[HSE06 ΔSCF on r2SCAN+rVV10 geometries] aminated (001) surface of monoclinic HfO2 with 3.8 bridging NH2 and 3.8 bridging OH groups per nm², surface O atom (bonded to 2 Hf, and to C of the adsorbate; accepting an H bond from O; 0.3 Å below the adsorbate-free surface's top heavy atom) beside intact adsorbed CO2, coverage = 0.95/nm2 (remark: its lab check passed, but had no case like this; the surface is metastable, as it has a lower form; at best metastable, as a reacted form is lower): O 1s BE (vs. E_vac of the adsorbate-free surface, one-point calibration to experiment) = 536.18 eV, O 1s CLS relative to the substrate component = 1.49 eV